Simulation summary

Compound, Space group, System, Theory, Remark, Result, measured
AlAg, Cmmm, in the IrAg lattice, revPBE, -, average DOS within approximately ±0.2 eV of the Fermi level 0.302 states/eV per atom; Fermi-surface average of vF 10.66 10⁵ m/s, -
cubic NaTaO₃, Pm3̄m, -1.5% uniaxial deformation along [001], GW (G₀W₀@PBE), -, calculated energy gap 3.43 eV, unstrained NaTaO3 (perovskite): band gap 4.0 eV (approximate value)
Ge13Si3, Cm, -0.5% uniaxial strain along [010], GFN1-xTB (tight binding), -, atomic volume 23.8 Å3/atom, -
AlBN₂, R3m, -, PBE0@PBE, -, calculated energy gap 5.08 eV, -
VCoSi, F4̄3m, +1% isotropic strain within the (001) plane, PBEsol, without LO-TO splitting, highest optical phonon frequency at Γ 373 cm⁻¹, -
Co₂RuSi, Fm3̄m, -, PBE, doubtful; without LO-TO splitting, highest optical phonon frequency at Γ 271 cm⁻¹, -
SnSiO4, P-6m2, -, HSE06, -, calculated minimum direct energy gap 4.879 eV, -
ordered YTa₀.₅Nb₀.₅O₄, C222, +2.4% uniaxial deformation along [001], PBE, -, E_strained − E_unstrained 2.935 meV per atom; uniaxial stress σ (positive in tension) 2.713 GPa, -